Computed values

Cs3TaO8 (No. 121)
functional: HSE06
calculated band gap: 5.53 eV